First-principles data

Q: What does r²SCAN shifted to the HSE06 gap give for post-perovskite CaRuO₃?
A: The calculated onset energy in excess of the band gap Eg is 0.06 eV, the threshold energy for direct absorption of 10 per micrometer is 1.87 eV, the direct absorption coefficient at 589 nm is 15 per μm and the ideal solar cell efficiency for a 0.5 μm thick absorber with direct absorption only is 25.2 %.

Task: estimate the r²SCAN shifted to the HSE06 gap result for Na₂NpTiS₄ (space group P2/m).
Answer: calculated onset energy in excess of the band gap Eg 0.42 eV, threshold energy for direct absorption of 10 per micrometer 1.04 eV, direct absorption coefficient at 589 nm 25 per μm and ideal solar cell efficiency for a 0.5 μm thick absorber with direct absorption only 14.2 %

Q: What does r²SCAN+U shifted to the HSE06 gap give for Li₄MnFe₃O₈ (space group C2/m)?
A: The calculated onset energy in excess of the band gap Eg is 0.10 eV, the threshold energy for direct absorption of 10 per micrometer is 2.82 eV, the direct absorption coefficient at 589 nm is 0.00 per μm and the ideal solar cell efficiency for a 0.5 μm thick absorber with direct absorption only is 15.0 %.

Q: What does r²SCAN+U+rVV10 shifted to the HSE06 gap give for Cu2FeI4 (space group I-42m)?
A: The calculated onset energy in excess of the band gap Eg is 0.05 eV, the threshold energy for direct absorption of 10 per micrometer is 2.86 eV, the direct absorption coefficient at 589 nm is 0.00 per μm and the ideal solar cell efficiency for a 0.5 μm thick absorber with direct absorption only is 11.4 %.

Task: estimate the r²SCAN+U shifted to the HSE06 gap result for Fe₂PaVO₈ (space group I4̄m2).
Answer: calculated onset energy in excess of the band gap Eg 0.29 eV, threshold energy for direct absorption of 10 per micrometer 2.88 eV, direct absorption coefficient at 589 nm 0.88 per μm and ideal solar cell efficiency for a 0.5 μm thick absorber with direct absorption only 17.6 %

Task: estimate the r²SCAN+rVV10 shifted to the HSE06 gap result for Cs₂Ni₃Se₄ (space group Fmmm).
Answer: calculated onset energy in excess of the band gap Eg 0.46 eV, threshold energy for direct absorption of 10 per micrometer 2.64 eV, direct absorption coefficient at 589 nm 0.00 per μm and ideal solar cell efficiency for a 0.5 μm thick absorber with direct absorption only 11.6 %

Q: What does r²SCAN shifted to the HSE06 gap give for Na₃PaSn₂S₆ (space group C2/m)?
A: The calculated onset energy in excess of the band gap Eg is 0.44 eV, the threshold energy for direct absorption of 10 per micrometer is 2.82 eV, the direct absorption coefficient at 589 nm is 0.030 per μm and the ideal solar cell efficiency for a 0.5 μm thick absorber with direct absorption only is 12.4 %.

Q: What does r²SCAN+rVV10 shifted to the HSE06 gap give for Hg₂MnTe₃ (space group P3m1)?
A: The calculated onset energy in excess of the band gap Eg is 0.05 eV, the threshold energy for direct absorption of 10 per micrometer is 1.96 eV, the direct absorption coefficient at 589 nm is 13 per μm and the ideal solar cell efficiency for a 0.5 μm thick absorber with direct absorption only is 22.6 %.